Calculated properties

Task: estimate the rSCAN result for HgPb₃S₃Se [R3m, #160].
Answer: energy of formation -0.52 eV per atom

Q: What does DFT-PBEsol give for CdNiOS [P4/nmm]?
A: The energy of formation is -0.53 eV per atom.

Task: estimate the SevenNet-l3i5 (machine-learned potential) result for AgAuCu₅In₅ [Cm, #8].
Answer: energy of formation -0.01 eV per atom

Q: What does MS1 give for Ni2BrCl3 [P-1] (P-1 order with 50% unlike pairs) (remark: doubtful: it includes the strain energy of another functional's geometry)?
A: The energy of formation is -0.49 eV per atom.

Task: estimate the SevenNet-l3i5 (machine-learned potential) result for Hf3ZrO8 [P-4m2].
Answer: energy of formation -3.45 eV per atom

Q: What does SOGGA give for ZrNi2In5 [I4/mmm]?
A: The energy of formation is -0.25 eV per atom.

Task: estimate the LAK result for Cu₄Se₃ [I4₁/amd, #141] (remark: doubtful: it includes the strain energy of another functional's geometry).
Answer: energy of formation -0.11 eV per atom

Q: What does DFT-PBEsol give for Al₄As₃B₂N₃ [Cm, #8]?
A: The energy of formation is -0.33 eV per atom.

Q: What does DFT-r2SCAN give for In4Al2N3As3 [P3m1]?
A: The energy of formation is -0.14 eV per atom.

Q: What does SevenNet-l3i5 (machine-learned potential) give for CdMg₂Te₄Zn [Pm, #6]?
A: The energy of formation is -0.67 eV per atom.

Task: estimate the revTPSS result for Al₂Mg₃Pd₄ [P-3m1, #164] (remark: doubtful: it includes the strain energy of another functional's geometry).
Answer: energy of formation -0.69 eV per atom

Q: What does DFT-PBEsol give for Pt₇Ta [Fm-3m, #225]?
A: The energy of formation is -0.33 eV per atom.

Q: What does PET-OMAD-S+D3(BJ) (machine-learned potential) give for ZnSb2Te [R3m]?
A: The energy of formation is -0.04 eV per atom.

Task: estimate the optPBE-vdW result for B₂Hf₃N [P-3m1, #164].
Answer: energy of formation -1.00 eV per atom

Q: What does DFT-PBEsol give for Ti6Al2C [Fm-3m]?
A: The energy of formation is -0.43 eV per atom.

Task: estimate the MACE-MPA-0+D3(BJ) (machine-learned potential) result for Cu₃Mg₂O₆Sb [R-3c, #167].
Answer: energy of formation -1.67 eV per atom